Compound	System	Theory	Remark	Barrier height from the separately adsorbed reactants [eV]
the reaction HCOOH* + F* → HCOO* + HF* on Ir(100)	-	r2SCAN+rVV10//rev-vdW-DF2	the same calculation in rev-vdW-DF2 missed its lab check; a lower minimum lies just before the saddle; the top lies below the separated reactants or products	-0.09
reaction MoH2(EtCp)2* + H* → MoH2(EtCp)* + EtCpH* on Mo(110) precovered with 9.1 H per nm²	1.75 nm² cell, EtCpH: 1-ethylcyclopentadiene	optB88-vdW//rev-vdW-DF2	the same calculation in rev-vdW-DF2 missed its lab check on clean surfaces' barriers; an adsorbate's ring lies on the surface, and has nearly left its metal; the barrier may be too low, as DFT didn't follow the whole path; DFT didn't follow the whole path	2.85
the reaction Ru(acac)3* + O* → Ru(acac)2* + CH3C(O)2CHC(CH3)O* on Ru(10-15) precovered with 5.9 O per nm²	1.69 nm² cell, acac: acetylacetonate	optB88-vdW//rev-vdW-DF2	the same calculation in rev-vdW-DF2 missed its lab check on clean surfaces' barriers; the layer rearranges into a higher form than its reference, and a lower one may exist; the search may have missed a lower arrangement of the layer; the barrier may be too low, as DFT didn't follow the whole path; DFT didn't follow the whole path	1.90
reaction Rh(cod)(Cp)* + O* → Rh(cod)* + cyclo[CH(O)CHCHCHCH]* on Rh(211)	cod: 1,5-cyclooctadiene	optB88-vdW//rev-vdW-DF2	the same calculation in rev-vdW-DF2 missed its lab check; an adsorbate's ring lies on the surface, and has nearly left its metal; only an estimate, as no saddle converged	1.23